{"compound": "amorphous InGaZnO4 of low density (4.75 g/cm³)", "system": "O atom (bonded to 2 In and 1 Zn at 1.91 to 2.18 Å), defect-free, quenched sample 3", "method": "r2SCAN with semicore states", "remark": "such values missed their lab check; a learned potential made the glass; the sign means little, as η is near 1", "¹⁷O quadrupole coupling constant (C_Q) [MHz]": -3.24}